InNb₃ (space group Pm3̄n), substitutional Re impurity at the In site (Re(In)), site fraction 1/8 by r²SCAN -> density of states within about 0.4 eV of the Fermi level 1.101 states/eV per atom
Ni₄La₂MgSb₃ (space group P4̄m2), neutral Sb-site vacancy (V(Sb)) (4-fold site), simulation box of 30 atoms by r²SCAN -> mean outward shift of the defect site's first shell of neighbours -1.047 Å, largest shift of a host atom 1.058 Å
Nb₂HfTe₆ (space group C2/m), sheet, layer count 2 by HSE06+D3(BJ) -> work function 4.99 eV
hexagonal CoMnGe, substitutional Pb impurity at the Mn site (Pb(Mn)), site fraction 1/12 by r²SCAN (remark: doubtful: the cell, or its vacuum, may be too small for this result) -> mean distance from the doped site to its 14 nearest neighbours 2.817 Å